- Al2Ca (space group Fd-3m), off-center C on Al's site: LAK + defect scattering theory (remark: not checked against measurements) dilute-limit defect resistivity per at.% 18.0 μΩ cm per at.%
- Sb3 cluster adsorbed on the clean (-111) surface of monoclinic HfO₂, lowest-energy structure found, unreacted with the surface: r2SCAN+rVV10 (remark: this method missed its lab check) island binding energy per atom with respect to well-separated adatoms (> 0 if bound) 1.21 eV, ΔE for detaching one adatom to infinite separation on the surface 1.78 eV, binding energy per atom relative to free atoms (positive = bound) 2.43 eV
- gas-phase reaction Si(NMe2)3(OEt) → Si(NMe2)3(OH) + C2H4: r2SCAN-D4//PBE0-D3(BJ) (remark: not checked against measurements) one-step enthalpic barrier at 298 K 248.6 kJ/mol
- pseudomorphic Fe/Ag(111): DFT-PBEsol (remark: the same calculation in r2SCAN+rVV10 missed its lab check on wetting) per-atom energy of deposited monolayer 1 relative to the unstrained bulk metal (negative if the film wets the substrate) 1.44 eV, ΔEf (ML 2) per atom vs. unstrained bulk metal 0.07 eV, ΔEf (ML 3) per atom vs. unstrained bulk metal 0.56 eV, γ(1 ML/substrate) − γ(bare substrate), with μ_metal = E_bulk 3.23 J/m², first-layer binding energy per atom with respect to isolated gas-phase atoms (positive if bound) 4.22 eV, energy per atom to bury the first monolayer beneath the top substrate layer -0.45 eV
- YNiGe (space group Pnma), r2SCAN-optimized geometry with lattice parameters b < a < c: HSE06 + Boltzmann transport with a constant mean free path (remark: the same calculation in r2SCAN missed its lab check) ordinary low-field Hall coefficient RH for B ∥ a at 295 K (negative for electrons) 4.41 ×10⁻¹⁰ m³/C, initial slope dρ_H/dB of the ordinary Hall resistivity for B ∥ b at 295 K (negative if electron-like) -0.199 ×10⁻¹⁰ m³/C, low-field ordinary Hall coeff. (295 K, B ∥ c, n-type negative) 3.08 ×10⁻¹⁰ m³/C, ordinary Hall effect (OHE) coefficient averaged over orientations at 295 K (weak field, negative for electrons) 2.43 ×10⁻¹⁰ m³/C
- reaction Rh(acac)(cod)(g) + 41/6 Zn(C2H5)2(g) → Rh(s) + 41/6 Zn(g) + CH2CO(g) + 56/3 C2H4(g) + CO(g) + 16/3 H2(g), acac: acetylacetonate, cod: 1,5-cyclooctadiene: RPBE//rev-vdW-DF2 (remark: this method missed its lab check, putting depositions too far uphill) ZPE-uncorrected reaction energy (electronic energies only) 15.49 eV, reaction Gibbs energy at 200 °C with all gaseous species at partial pressures of 1 bar -2.95 eV, reaction Gibbs energy at 300 °C with all gaseous species at partial pressures of 1 bar -6.34 eV, reaction Gibbs energy at 400 °C with all gaseous species at partial pressures of 1 bar -9.70 eV
- reaction ZrF₂Cl(g) + e⁻ → ZrFCl⁺(g) + F(g) + 2e⁻: B2GP-PLYP-D3(BJ)//ωB97X-D3(BJ) (remark: not checked against measurements) thermochemical threshold at 0 K 14.11 eV
- GaP, hydrogen in an interstitial position, net charge +1 e: DFT-r2SCAN shortest H–P interatomic distance 1.42 Å, shortest H–Ga interatomic distance 1.90 Å, H–Ga distance (2nd to 4th nearest Ga atoms) 3.02 Å, distance from H to each of its 2nd to 3rd closest P neighbors 3.14 Å
- hydroxylated monoclinic ZrO₂(-111) with 4.5 bridging OH nm⁻², reaction O-H* + Hf(NMe2)4 → O-Hf(NMe2)3* + HNMe2 (Hf(NMe2)4 = tetrakis(dimethylamido)hafnium) at a full inhibitor layer of butanethiol (bound by BuSH + OH* → C4H9S* + H2O; 3.0 per nm²), less one molecule per cell,, lateral cell area: 1.33 nm²: r2SCAN+rVV10 (remark: an unconfirmed saddle) q_Bader of the reacting H atom at the transition state 0.60 e, q_Bader of the reacting Hf atom at the transition state 2.51 e, q_Bader of the reacting N atom at the transition state -1.23 e
- RuO(N,N'-dimethylacetamidinato) on the (10-11) surface of ruthenium, Me-amd: N,N'-dimethylacetamidinate: optB88-vdW//rev-vdW-DF2 (remark: the same calculation in rev-vdW-DF2 missed its lab check) formation energy with Ru(s), CH₄(g), NH₃(g), H₂O(g) and H₂(g) as reference species 2.29 eV
- the gas-phase reaction Ru(C2H5)Cp(CO)2 + C6H5OH → Ru(OC6H5)(C2H5)(CO)2 + CpH, second reactant: a molecular model of a phenolic hydroxyl; surface modeled: an oxidised carbon mask, or a resist: PBE0-D3(BJ)//ωB97X-D3(BJ) (remark: not checked against measurements; the new group bends back onto the metal, which a surface may not allow) molar reaction enthalpy ΔrH at T = 298 K 142.5 kJ/mol
- the aqueous equilibrium C2H8NO⁺ ⇌ C2H7NO + H⁺, ligand, in any protonation state: ethanolamine: r2SCAN-D4/SMD//B3LYP-D4 with 12 explicit outer waters (remark: the method's mean absolute error on like measurements is 2.0 log units) ionisation constant pKa at 25 °C 7.5